Calculated properties

r²SCAN gives MgCdZn2O4 (I-42m) an electron effective mass of 0.24 m_e. r²SCAN predicts that Pd15CuIn4 (P4/mmm) has an average interband ε₂ between 800 and 2500 nm of 45.